Calculated properties

At the r2SCAN+rVV10 level, a (010) slab of Ba2MgAl2As4 [C2/m] (6.1 Å film) (remark: doubtful: the cell's symmetry or starting geometry may have kept it from a lower structure) shows a workfunction of 3.36 eV.

At the DFT (PBEsol) level, a neutral hydrogen vacancy defect (Vac_H) in HCrO2 [Cc] (32-atom cell) (remark: doubtful: it relaxed to a cell whose proportions differ from the given one's by over 8%) shows a net μ_spin per cell of 0.294 μB and a largest on-site spin moment of 2.383 μB.

At the r2SCAN meta-GGA level, a (100) slab of CsAgS3 [C2/c] (11.2 Å film) shows an average nearest-neighbour interatomic distance of 2.429 Å, a z_max − z_min of the slab's atomic positions of 10.39 Å and a separation of the closest pair of atoms of 2.006 Å.

According to PET-OMat-S (machine-learned potential), chalcopyrite silver aluminum telluride has an elastic stiffness c44 of 21.78 GPa, a VRH Poisson's ratio of 0.330, a longitudinal sound velocity vl (polycrystalline) of 3.521 km s⁻¹, a shear sound speed (polycrystalline) of 1.774 km s⁻¹ and a θD from elastic constants of 187.6 K.

At the PBEsol+DMFT level, gallium on the aluminum site (Ga_Al) (site 2 of 3) in CoAl5 [P-3m1] (1 in 20) shows a highest long-lived on-site d-electron moment in the paramagnetic (PM) phase of 0.332 μB and a max. instantaneous d moment of 1.383 μB.

According to DFT (PBEsol), WV2O5N [Cm] (middle pair) (remark: doubtful: the reference from which the result counts may be unsound) has a pairwise interaction energy ΔE_int (positive = repulsive) of 0.114 eV.

According to DFT (PBEsol), the (100) surface of CaRhGeSi2 [I4mm] (4.2 Å film) has a specific surface energy of 1.21 J/m2.

At the vdW-DF2 level, a (10-10) slab of CaMgIn [P-62m] (20.7 Å film) shows a workfunction of 2.58 eV.

According to optB88-vdW, a neutral antimony-on-indium antisite (Sb_In) (site 5 of 6) in In6GaSb7 [P1] (28-atom cell, from the pure elements) (remark: doubtful: it includes the strain energy of another functional's geometry) has an energy of formation of 1.40 eV.

At the r2SCAN+rVV10 level, Ba6MoWO12 [R-3] (remark: doubtful: it includes the strain energy of another functional's geometry) shows an E_mix (ref. Ba3MoO6 and Ba3WO6, both R-3) of 0.643 meV/atom.

According to r2SCAN+D3(BJ), the (110) surface of RbLiZnO2 [C2/m] (12.7 Å film) has an ionization energy of 3.47 eV.

According to r2SCAN meta-GGA, a neutral K vacancy (site 2 of 3) in K3WO3F3 [R3] (30-atom cell) (remark: doubtful: the moment doesn't fit the electron count, so bands are partly filled on this k-mesh) has a net μ_spin per cell of 0.799 μB and a largest on-site spin moment of 0.158 μB.

According to r2SCAN meta-GGA, a (010) slab of Sr2AlGeP [P21/m] (8.5 Å film) has an EA of 2.43 eV.

According to r2SCAN+SOC, a (100) slab of La4RuAu [C2/c] (8.3 Å film) has a workfunction of 2.52 eV.

At the r2SCAN meta-GGA level, a (101) slab of Ti4CuGa5 [P4/m] (13.1 Å film) shows a workfunction of 3.88 eV.

At the HSE06 hybrid DFT level, magnesium on the scandium site (Mg_Sc) in NiAs-type scandium monotelluride (5.56% Mg) shows a DOS near EF (about ±0.4 eV) of 0.499 states/eV per atom.

At the PBEsol+D3 level, a (100) slab of Cd2HgS3 [Cmc21] (18.6 Å film) shows an ionization energy of 5.79 eV.

At the DFT-LDA level, a (11-20) slab of CoAg2Cu3 [P-3m1] (8.0 Å film) (remark: doubtful) shows a workfunction of 4.71 eV.

According to DFT-LDA, InAl3P2As2 [Cm] has an average volume per atom of 22.3 Å3/atom.

At the GAM level, a neutral Te-on-Cd antisite in CdZn3S2Te2 [Pm] (32-atom cell, from the pure elements) (remark: doubtful: it includes the strain energy of another functional's geometry) shows an energy of formation of 2.50 eV.

At the r2SCAN meta-GGA level, the neutral aluminum self-interstitial (Al_i) in Mn2Al3Si2 [Cm] (35-atom cell) shows a DOS near EF (about ±0.4 eV) of 0.344 states/eV per atom, a net μ_spin per cell of 0.000 μB and a largest on-site spin moment of 0.000 μB.

According to r2SCAN meta-GGA, a (010) slab of Ga3AlSeTe5 [Cm] (4.1 Å film) has an EA of 3.86 eV.

According to HSE06 hybrid DFT, a (100) slab of Mg4In5Ga [P-1] (10.2 Å film) has a DOS near EF (about ±0.2 eV) of 0.395 states/eV per atom.

At the r2SCAN meta-GGA level, selenium on the arsenic site (Se_As) in GaAlNAs [P2221] (1 in 8) shows an energy of substitution of -0.75 eV.

At the r2SCAN+rVV10 level, a (111) slab of Pd2Ni6N [Fm-3m] (16.9 Å film) shows a computed band gap Eg of 0.00 eV.

According to r2SCAN+D3(BJ), Sr2Au4ZnSi3 [P-4m2] has a DOS near EF (about ±0.4 eV) of 0.366 states/eV per atom.

According to HSE06 hybrid DFT, chromium on the manganese site (Cr_Mn) in MnBiVO5 [P1] (1 in 4) has an energy of substitution of 0.03 eV.

At the r2SCAN meta-GGA level, a neutral nickel-on-cobalt antisite (Ni_Co) in Co3NiO8 [R-3m] (24-atom cell, from the pure elements) (remark: doubtful: it includes the strain energy of another functional's geometry) shows an energy of formation of 0.15 eV.

At the HSE06 hybrid DFT level, a (11-20) slab of Cd4ZnSeTe4 [R3m] (8.9 Å film) shows an EA of 3.68 eV.

At the DFT (PBEsol) level, chlorine on the germanium site (Cl_Ge) in pyrite-type GeN2 [Pa-3] (1 in 8) (remark: doubtful: the moment doesn't fit the electron count, so bands are partly filled on this k-mesh) shows a net μ_spin per cell of 0.776 μB and a largest on-site spin moment of 0.243 μB.

At the r2SCAN meta-GGA level, sulfur on the phosphorus site (S_P) in HfFeP [Pnma] (1 in 8) shows a DOS near EF (about ±0.4 eV) of 0.606 states/eV per atom.

According to r2SCAN+D3(BJ), BaAg2Al [R-3m] has a DOS near EF (about ±0.2 eV) of 0.512 states/eV per atom and a ⟨vF⟩ of 6.104 10⁵ m/s.